{"compound": "migration of O atoms through the bulk copper lattice", "method": "rev-vdW-DF2", "remark": "the same calculation in r2SCAN missed its lab check", "O interstitial migration energy barrier [eV]": 0.51}
{"compound": "O diffusion along the coincidence interface of Cu(111) with Al-terminated wurtzite AlN(0001)", "system": "coincidence-site match of 13:9 surface cells, θ = 13.9°, AlN strain -2.2%, -2.2%", "method": "RPBE", "remark": "the same calculation in r2SCAN missed its lab check; an idealized interface", "oxygen interstitial migration energy in the [1̄01] direction [eV]": 0.65, "oxygen interstitial migration energy in the [12̄1] direction [eV]": 0.65}